Computed values

Compound & Case & Theory & Remark & Result \\
\hline
single phosphorus atom supported on bare m-HfO$_2$(-111) & - & r²SCAN+rVV10 & - & shortest interatomic distance to O at the equilibrium adsorption site (lowest in energy) 1.68 angstrom; adatom z coordinate at its ground-state site, with the clean surface's topmost atom at z = 0 1.48 angstrom; Bader charge in the ground-state adsorption site 0.28 e; magnitude of the Hirshfeld atomic spin population N↑ − N↓ of the adatom at the minimum-energy site 0.78 μB \\
amorphous InGaZnO_x (In/Ga/Zn molar ratio 2/1/1) & O atom (bonded to 3 In; 3.44 Å from the defect) at an O vacancy with one H 2.3 Å away (charge -1; as H on metal; the missing O was bonded to 1 In, 1 Ga and 1 Zn; the metals nearest to the vacant site are Ga at 1.6 Å, In at 1.8 Å, Zn at 2.6 Å, Zn at 2.9 Å and Ga at 3.4 Å) & r²SCAN & not checked against measurements; a learned potential made the glass; metals trap two of the electrons, and in HSE06 such forms are almost never as stable as charge +1; without the cell's charged background, about 0.2 eV higher per unit of positive charge; with the core hole its sign may differ & initial-state ΔBE(O 1s) vs. the O mean in the defect-free film -0.67 eV; initial-state contribution to the O 1s binding energy shift, referenced to the same atom with no defect present -0.15 eV \\